Simulation summary

| Crystal | System | Theory | Remark | log10 of the uptake rate ratio of Co(0001) to SiO₂ at 250 °C | log10 of the uptake rate ratio of Co(0001) to SiO₂ at 400 °C | log10 of the uptake rate ratio of Co(0001) to SiO₂ at 550 °C |
|---|---|---|---|---|---|---|
| clean Co(0001) surface versus an a-SiO₂ surface with 4.1 OH groups per nm² | initial uptake of MoCl5 with no inhibitor, precursor at 10 Pa | transition-state theory on rev-vdW-DF2//r2SCAN+rVV10 (no better than guessing on published processes) | this method missed its lab check on sticking probabilities; first steps on ideal surfaces, not a film's selectivity; one patch of a glass that a learned potential made; the slab has a lower form; this approach missed its lab check on selectivity; uptake on Co(0001) may be too high; uptake on SiO2 may be too low | 2.0 | 2.5 | 2.8 |